diffusion of the interstitial B along the coincidence interface of C54 TiSi2(001) with Si-terminated 3C-SiC(111), surface cells 3:7, twist θ = 10.7°, ε(SiC) = 1.6% and 1%, a < b < c by r2SCAN (remark: this method missed its lab check; an idealized interface) -> E$_{segr}$ vs the same defect in bulk TiSi$_2$ (<0 = bound) -0.42 eV
diffusion of the pair of substitutional S and a vacancy on Si sites along the coincidence interface of C54 TiSi2(001) with bcc Ta(110), matched at 6:15 surface cells, rotated by 10.7°, Ta strained by 1.6% and 0.2%, with a the shortest axis and c the longest by r2SCAN (remark: this method missed its lab check; an idealized interface) -> E$_{segr}$ vs the same defect in bulk TiSi$_2$ (<0 = bound) -2.22 eV
diffusion of the Si vacancy along the coincidence interface of C54 TiSi2(001) with N-terminated wurtzite AlN(000-1), surface cells 4:9, twist θ = 0.1°, ε(AlN) = 2.5% and 1.9%, a < b < c by PBEsol (remark: the same calculation in r2SCAN missed its lab check; an idealized interface) -> E$_{segr}$ vs the same defect in bulk TiSi$_2$ (<0 = bound) -2.12 eV